Calculated properties

* 2L H-MoTe2 (parallel, AbA BcB), εxx = εyy = +2%, atomic planes listed from the bottom, A/B/C for anions and a/b/c for cations: optB86b-vdW (remark: not checked against measurements) valence band maximum relative to the vacuum above -4.913 eV, conduction band minimum relative to the vacuum above -4.200 eV
* an α-In2Se3-type monolayer of Ga2S3, at +4% biaxial strain, relaxed from a polar start, fourfold metal below and sixfold above: PBEsol with spin-orbit coupling (remark: not checked against measurements) valence band maximum relative to the vacuum above (at 0.40 of the way from Γ to M) -7.000 eV, conduction band minimum relative to the vacuum above (at Γ) -5.624 eV
* stack of α-In2Se3 (fourfold side up), α-In2Se3 (fourfold side down) and α-In2Se3 (fourfold side down) (bottom to top) in AcBbA BcCaB CaAbC stacking, registry given bottom first, anions in caps: optB86b-vdW (remark: not checked against measurements; rough, as the gap is nearly or fully closed) valence band maximum relative to the vacuum above -6.441 eV, conduction band minimum relative to the vacuum above -6.518 eV
* three-layer MoS2/WS2/MoS2 van der Waals heterostructure in the AbA CaC AcA configuration (listed from the bottom up), anion positions in capital letters, lowest plane first, strained to remove the lattice mismatch: rev-vdW-DF2 (remark: not checked against measurements) valence band maximum relative to the vacuum above -5.502 eV, conduction band minimum relative to the vacuum above -4.419 eV
* 1L-WSSe on 1L-WSe2 (AbA/CaC, S-W-Se bottom to top), anion positions in capital letters, lowest plane first, strained to remove the lattice mismatch: rev-vdW-DF2 with spin-orbit coupling (remark: not checked against measurements) valence band maximum relative to the vacuum above (at K) -4.361 eV, share of the valence band maximum on layer 1 from the bottom 99 %, share of the valence band maximum on layer 2 from the bottom 1 %, conduction band minimum relative to the vacuum above (at K) -3.737 eV, share of the conduction band minimum on layer 1 from the bottom 0.00 %, share of the conduction band minimum on layer 2 from the bottom 100 %
* 5-layer stack of WSe2 in AbA CaC AbA BcB CbC stacking, registry given bottom first, anions in caps: LDA (remark: not checked against measurements) valence band maximum relative to the vacuum above -5.109 eV, conduction band minimum relative to the vacuum above -4.157 eV
* Janus H-WSTe monolayer (Te-W-S, S facing up) on a single WSe2 layer in AbA BaB registry, anion positions in capital letters, lowest plane first, strained to remove the lattice mismatch: rev-vdW-DF2 with spin-orbit coupling (remark: not checked against measurements) valence band maximum relative to the vacuum above (at 0.06 of the way from Γ to K) -5.938 eV, share of the valence band maximum on layer 1 from the bottom 3 %, share of the valence band maximum on layer 2 from the bottom 97 %, conduction band minimum relative to the vacuum above (at 0.56 of the way from Γ to K) -5.177 eV, share of the conduction band minimum on layer 1 from the bottom 81 %, share of the conduction band minimum on layer 2 from the bottom 19 %
* bilayer of PtSSe (S-Pt-Se from the bottom) on H-MoTe2 in AbA CaB stacking, anion positions in capital letters, lowest plane first, strained to remove the lattice mismatch: rev-vdW-DF2 (remark: not checked against measurements) valence band maximum relative to the vacuum above -4.804 eV, conduction band minimum relative to the vacuum above -4.369 eV